Relaxed structures from a DFT study of NH3 adsorbed on Ru(0001) precovered with 9.8 CO per nm²

They can include metastable forms and reference structures, such as a clean host or a free molecule. Learned potentials proposed many of the starting structures, and made any amorphous part.

A slab (C10H3NO10Ru64), relaxed in rev-vdW-DF2 with the first 32 atoms held:
88
Lattice="10.8425 0 0 -5.4212 9.3898 0 0 0 22.5" pbc="T T F"
Ru 0 1.565 6
Ru 2.711 1.565 6
Ru 5.421 1.565 6
Ru 8.132 1.565 6
Ru -1.355 3.912 6
Ru 1.355 3.912 6
Ru 4.066 3.912 6
Ru 6.777 3.912 6
Ru -2.711 6.26 6
Ru 0 6.26 6
Ru 2.711 6.26 6
Ru 5.421 6.26 6
Ru -4.066 8.607 6
Ru -1.355 8.607 6
Ru 1.355 8.607 6
Ru 4.066 8.607 6
Ru 1.355 0.783 8.138
Ru 4.066 0.783 8.138
Ru 6.777 0.783 8.138
Ru 9.487 0.783 8.138
Ru 0 3.13 8.138
Ru 2.711 3.13 8.138
Ru 5.421 3.13 8.138
Ru 8.132 3.13 8.138
Ru -1.355 5.477 8.138
Ru 1.355 5.477 8.138
Ru 4.066 5.477 8.138
Ru 6.777 5.477 8.138
Ru -2.711 7.825 8.138
Ru 0 7.825 8.138
Ru 2.711 7.825 8.138
Ru 5.421 7.825 8.138
Ru 0.019 1.565 10.233
Ru 2.706 1.568 10.243
Ru 8.12 1.572 10.242
Ru -1.354 3.912 10.239
Ru 4.077 3.906 10.236
Ru 5.416 6.262 10.243
Ru -4.059 8.603 10.245
Ru 1.357 8.607 10.239
Ru 4.075 8.591 10.234
Ru 5.436 1.567 10.253
Ru 1.363 3.912 10.274
Ru 6.782 3.898 10.253
Ru -2.692 6.263 10.253
Ru 0.009 6.254 10.29
Ru 2.715 6.254 10.274
Ru -1.349 8.589 10.253
Ru 9.491 0.78 12.327
Ru 1.361 0.799 12.414
Ru 4.064 0.755 12.364
Ru 6.782 0.803 12.431
Ru 0.025 3.108 12.413
Ru 2.696 3.108 12.396
Ru 5.447 3.116 12.43
Ru 8.118 3.115 12.43
Ru -1.357 5.521 12.352
Ru 1.343 5.485 12.39
Ru 4.078 5.502 12.396
Ru 6.8 5.492 12.363
Ru -2.683 7.809 12.354
Ru -0.038 7.805 12.352
Ru 2.741 7.815 12.412
Ru 5.41 7.812 12.415
C -1.336 3.841 13.81
C 4.085 3.903 13.84
C 1.427 8.625 13.81
C -4.142 8.65 13.845
C 1.311 2.432 13.932
C 3.976 7.037 13.931
C 6.726 2.37 13.961
C 4.051 0.728 14.281
C 9.467 0.793 14.253
C 6.821 5.518 14.281
N 1.328 5.495 14.592
O 4.006 3.95 15.029
O -1.313 4.114 14.975
H 0.515 4.995 14.976
H 2.167 5.042 14.981
H 1.303 6.449 14.974
O 1.201 8.47 14.976
O -3.984 8.562 15.016
O 1.342 2.417 15.114
O 6.761 2.354 15.14
O 4.003 7.019 15.114
O 4.043 0.73 15.429
O 9.456 0.799 15.4
O 6.818 5.526 15.429

A slab (C10H3NO10Ru64), relaxed in rev-vdW-DF2 with the first 32 atoms held:
88
Lattice="10.8425 0 0 -5.4212 9.3898 0 0 0 22.5" pbc="T T F"
Ru 0 1.565 6
Ru 2.711 1.565 6
Ru 5.421 1.565 6
Ru 8.132 1.565 6
Ru -1.355 3.912 6
Ru 1.355 3.912 6
Ru 4.066 3.912 6
Ru 6.777 3.912 6
Ru -2.711 6.26 6
Ru 0 6.26 6
Ru 2.711 6.26 6
Ru 5.421 6.26 6
Ru -4.066 8.607 6
Ru -1.355 8.607 6
Ru 1.355 8.607 6
Ru 4.066 8.607 6
Ru 1.355 0.783 8.138
Ru 4.066 0.783 8.138
Ru 6.777 0.783 8.138
Ru 9.487 0.783 8.138
Ru 0 3.13 8.138
Ru 2.711 3.13 8.138
Ru 5.421 3.13 8.138
Ru 8.132 3.13 8.138
Ru -1.355 5.477 8.138
Ru 1.355 5.477 8.138
Ru 4.066 5.477 8.138
Ru 6.777 5.477 8.138
Ru -2.711 7.825 8.138
Ru 0 7.825 8.138
Ru 2.711 7.825 8.138
Ru 5.421 7.825 8.138
Ru 0 1.578 10.244
Ru 8.141 1.58 10.242
Ru 1.36 3.903 10.237
Ru 4.072 3.912 10.247
Ru 6.782 3.903 10.236
Ru -4.071 8.598 10.244
Ru -1.35 8.62 10.229
Ru 1.372 8.598 10.244
Ru 4.074 8.597 10.241
Ru 2.724 1.564 10.253
Ru 5.416 1.566 10.255
Ru -1.351 3.909 10.282
Ru -2.698 6.26 10.281
Ru -0.001 6.256 10.28
Ru 2.699 6.273 10.254
Ru 5.442 6.276 10.25
Ru -0.014 3.125 12.35
Ru 8.145 3.129 12.348
Ru 2.715 7.831 12.342
Ru 5.423 7.832 12.343
Ru 1.351 0.786 12.372
Ru 4.066 0.798 12.403
Ru 6.787 0.787 12.37
Ru 9.489 0.808 12.408
Ru 2.735 3.124 12.431
Ru 5.401 3.123 12.438
Ru -1.353 5.439 12.397
Ru 1.364 5.513 12.418
Ru 4.07 5.535 12.366
Ru 6.774 5.509 12.415
Ru -2.74 7.827 12.405
Ru 0.031 7.827 12.405
C 1.43 3.936 13.813
C 6.718 3.941 13.819
C -1.345 8.507 13.84
C -3.898 6.949 13.915
C 1.183 6.948 13.917
C 4.07 2.569 13.97
C 1.505 0.755 14.28
C 6.625 0.764 14.278
C 9.484 1.016 14.295
C 4.064 5.665 14.278
N -1.354 5.394 14.607
O 1.17 3.839 14.979
O 6.958 3.848 14.99
H -2.181 4.91 14.982
H -0.527 4.909 14.981
H -1.354 6.339 15.012
O -1.355 8.518 15.033
O 4.065 2.488 15.146
O -4.033 7.035 15.088
O 1.323 7.037 15.089
O 1.604 0.738 15.425
O 6.522 0.749 15.422
O 9.484 1.164 15.441
O 4.061 5.72 15.427

A slab (C10H3NO10Ru64), relaxed in rev-vdW-DF2 with the first 32 atoms held:
88
Lattice="10.8425 0 0 -5.4212 9.3898 0 0 0 22.5" pbc="T T F"
Ru 0 1.565 6
Ru 2.711 1.565 6
Ru 5.421 1.565 6
Ru 8.132 1.565 6
Ru -1.355 3.912 6
Ru 1.355 3.912 6
Ru 4.066 3.912 6
Ru 6.777 3.912 6
Ru -2.711 6.26 6
Ru 0 6.26 6
Ru 2.711 6.26 6
Ru 5.421 6.26 6
Ru -4.066 8.607 6
Ru -1.355 8.607 6
Ru 1.355 8.607 6
Ru 4.066 8.607 6
Ru 1.355 0.783 8.138
Ru 4.066 0.783 8.138
Ru 6.777 0.783 8.138
Ru 9.487 0.783 8.138
Ru 0 3.13 8.138
Ru 2.711 3.13 8.138
Ru 5.421 3.13 8.138
Ru 8.132 3.13 8.138
Ru -1.355 5.477 8.138
Ru 1.355 5.477 8.138
Ru 4.066 5.477 8.138
Ru 6.777 5.477 8.138
Ru -2.711 7.825 8.138
Ru 0 7.825 8.138
Ru 2.711 7.825 8.138
Ru 5.421 7.825 8.138
Ru 0.017 1.559 10.243
Ru 2.702 1.561 10.245
Ru -1.355 3.903 10.24
Ru 4.077 3.906 10.238
Ru -2.7 6.266 10.245
Ru 5.42 6.27 10.245
Ru -4.059 8.603 10.229
Ru -1.355 8.595 10.245
Ru 1.363 8.612 10.239
Ru 4.079 8.596 10.244
Ru 5.441 1.567 10.258
Ru 8.124 1.569 10.261
Ru 1.362 3.91 10.265
Ru 6.785 3.894 10.257
Ru 0.004 6.258 10.269
Ru 2.716 6.256 10.265
Ru 1.356 0.807 12.415
Ru 4.093 0.795 12.363
Ru 6.778 0.817 12.359
Ru 9.47 0.792 12.365
Ru 0.017 3.112 12.404
Ru 2.699 3.111 12.405
Ru 5.448 3.114 12.358
Ru 8.103 3.111 12.359
Ru 6.779 5.448 12.362
Ru -1.357 5.498 12.402
Ru 1.357 5.476 12.376
Ru 4.077 5.495 12.404
Ru -2.685 7.81 12.423
Ru -0.018 7.816 12.404
Ru 2.736 7.818 12.405
Ru 5.4 7.811 12.415
C -1.217 3.972 13.835
C 3.948 3.979 13.838
C 1.374 8.453 13.837
C 1.356 2.337 13.916
C -1.394 7.072 13.921
C 4.064 7.054 13.916
C -4.038 8.594 13.874
C 4.148 0.831 14.281
C 9.419 0.822 14.283
C 6.775 5.386 14.28
N 1.352 5.478 14.6
O -1.381 3.897 15.009
O 4.09 3.899 15.015
H 1.354 4.526 14.99
H 0.526 5.951 14.989
H 2.174 5.955 14.993
O 1.356 8.636 15.011
O 1.358 2.393 15.102
O -1.319 7.024 15.104
O 4.026 7.017 15.102
O -4.067 8.608 15.057
O 4.163 0.841 15.429
O 9.405 0.83 15.43
O 6.773 5.369 15.428

A slab (C10H3NO10Ru64), relaxed in rev-vdW-DF2 with the first 32 atoms held:
88
Lattice="10.8425 0 0 -5.4212 9.3898 0 0 0 22.5" pbc="T T F"
Ru 0 1.565 6
Ru 2.711 1.565 6
Ru 5.421 1.565 6
Ru 8.132 1.565 6
Ru -1.355 3.912 6
Ru 1.355 3.912 6
Ru 4.066 3.912 6
Ru 6.777 3.912 6
Ru -2.711 6.26 6
Ru 0 6.26 6
Ru 2.711 6.26 6
Ru 5.421 6.26 6
Ru -4.066 8.607 6
Ru -1.355 8.607 6
Ru 1.355 8.607 6
Ru 4.066 8.607 6
Ru 1.355 0.783 8.138
Ru 4.066 0.783 8.138
Ru 6.777 0.783 8.138
Ru 9.487 0.783 8.138
Ru 0 3.13 8.138
Ru 2.711 3.13 8.138
Ru 5.421 3.13 8.138
Ru 8.132 3.13 8.138
Ru -1.355 5.477 8.138
Ru 1.355 5.477 8.138
Ru 4.066 5.477 8.138
Ru 6.777 5.477 8.138
Ru -2.711 7.825 8.138
Ru 0 7.825 8.138
Ru 2.711 7.825 8.138
Ru 5.421 7.825 8.138
Ru 2.711 1.569 10.245
Ru 8.147 1.564 10.243
Ru -1.356 3.91 10.239
Ru 1.373 3.906 10.238
Ru -2.711 6.239 10.237
Ru 2.725 6.237 10.238
Ru 0.006 6.265 10.239
Ru -4.064 8.611 10.246
Ru 4.071 8.609 10.25
Ru 0.005 1.552 10.26
Ru 5.427 1.568 10.28
Ru 4.072 3.903 10.282
Ru 6.783 3.905 10.274
Ru 5.428 6.247 10.267
Ru -1.328 8.598 10.25
Ru 1.341 8.599 10.252
Ru 8.133 3.143 12.346
Ru 1.343 0.767 12.424
Ru 4.093 0.757 12.413
Ru 6.756 0.754 12.41
Ru 9.511 0.766 12.438
Ru 0.004 3.119 12.372
Ru 2.714 3.148 12.35
Ru 5.429 3.159 12.4
Ru -1.385 5.457 12.406
Ru 1.386 5.46 12.409
Ru 4.058 5.468 12.358
Ru 6.783 5.469 12.358
Ru -2.692 7.807 12.362
Ru 0.005 7.82 12.35
Ru 2.696 7.803 12.365
Ru 5.428 7.847 12.431
C 2.756 1.535 13.801
C 8.112 1.53 13.806
C 5.444 6.305 13.793
C 5.411 0.202 13.922
C 5.379 9.313 13.963
C -0.001 2.926 14.275
C -1.754 5.24 14.257
C 1.683 5.268 14.275
C -2.694 7.942 14.274
C 2.684 7.939 14.277
N 5.425 3.186 14.601
O 2.775 1.776 14.976
O 8.062 1.772 14.979
H 4.597 2.712 14.988
H 6.255 2.712 14.985
H 5.426 4.145 14.973
O 5.404 6.121 14.979
O 5.422 0.042 15.095
O 5.411 9.326 15.142
O -0.005 2.814 15.419
O -1.967 5.106 15.387
O 1.863 5.15 15.411
O -2.706 8.034 15.419
O 2.689 8.034 15.422

A slab (C10H3NO10Ru64), relaxed in rev-vdW-DF2 with the first 32 atoms held:
88
Lattice="10.8425 0 0 -5.4212 9.3898 0 0 0 22.5" pbc="T T F"
Ru 0 1.565 6
Ru 2.711 1.565 6
Ru 5.421 1.565 6
Ru 8.132 1.565 6
Ru -1.355 3.912 6
Ru 1.355 3.912 6
Ru 4.066 3.912 6
Ru 6.777 3.912 6
Ru -2.711 6.26 6
Ru 0 6.26 6
Ru 2.711 6.26 6
Ru 5.421 6.26 6
Ru -4.066 8.607 6
Ru -1.355 8.607 6
Ru 1.355 8.607 6
Ru 4.066 8.607 6
Ru 1.355 0.783 8.138
Ru 4.066 0.783 8.138
Ru 6.777 0.783 8.138
Ru 9.487 0.783 8.138
Ru 0 3.13 8.138
Ru 2.711 3.13 8.138
Ru 5.421 3.13 8.138
Ru 8.132 3.13 8.138
Ru -1.355 5.477 8.138
Ru 1.355 5.477 8.138
Ru 4.066 5.477 8.138
Ru 6.777 5.477 8.138
Ru -2.711 7.825 8.138
Ru 0 7.825 8.138
Ru 2.711 7.825 8.138
Ru 5.421 7.825 8.138
Ru -0.01 1.573 10.234
Ru 2.726 1.571 10.238
Ru 8.143 1.561 10.25
Ru 4.069 3.896 10.237
Ru 6.774 3.916 10.224
Ru 2.698 6.264 10.234
Ru -1.36 8.608 10.224
Ru 1.365 8.6 10.25
Ru 4.08 8.599 10.231
Ru 5.414 1.569 10.262
Ru -1.347 3.909 10.262
Ru 1.365 3.907 10.268
Ru -2.707 6.258 10.288
Ru 0.007 6.254 10.262
Ru 5.437 6.268 10.254
Ru -4.065 8.589 10.254
Ru 1.351 0.785 12.347
Ru 6.78 0.781 12.274
Ru 4.061 5.479 12.347
Ru 4.072 0.809 12.438
Ru 9.48 0.807 12.43
Ru -0.015 3.115 12.383
Ru 2.718 3.126 12.399
Ru 5.402 3.112 12.437
Ru 8.146 3.105 12.404
Ru -1.346 5.472 12.383
Ru 1.361 5.498 12.382
Ru 6.768 5.501 12.397
Ru -2.736 7.82 12.398
Ru 0.028 7.825 12.405
Ru 2.686 7.819 12.43
Ru 5.433 7.817 12.393
C 1.367 3.904 13.812
C 9.293 2.281 13.948
C 6.789 3.813 13.863
C -3.972 6.99 13.911
C 1.314 7.251 13.949
C -1.265 8.644 13.863
C 3.929 8.686 13.895
C 4.295 2.21 13.984
C 1.361 0.787 14.266
C 4.064 5.47 14.267
N -1.341 5.471 14.589
O 1.302 3.946 15.003
O 6.831 3.918 15.048
H -2.167 4.997 14.979
H -0.518 4.991 14.977
H -1.335 6.423 14.978
O -1.334 8.556 15.048
O 9.394 2.345 15.122
O -4.006 7.007 15.092
O 1.31 7.131 15.123
O 4.03 8.628 15.071
O 4.206 2.265 15.156
O 1.366 0.786 15.414
O 4.066 5.466 15.414
